Computed values

Within r2SCAN on r2SCAN+rVV10 geometries, a surface Hf atom (bonded to 6 O and H; 3.8 Å below the adsorbate-free surface's top heavy atom; one of 2 alike) beside intact adsorbed BH3 on amorphous HfO2 with 6.7 OH per nm² (coverage 0.84 per nm²) (remark: one small patch, and a learned potential made the glass) is found to have a ground-state partial charge on Hf from Bader analysis of 2.58 e, a Bader charge of Hf with the core hole (hole charge included) of 2.71 e and an initial-state ΔBE(Hf 4f7/2) range across like atoms (max − min) of 0.18 eV.